Compound; Space group; Case; Functional; Result
(100) tetragonal magnesium telluride surface; No. 136; 7.8 Å thick layer; WC; ionization potential 5.92 eV
ZrAgAl; P-6m2; (11-20) surface, 11.2 Å film; PBEsol; calculated E_gap 0.00 eV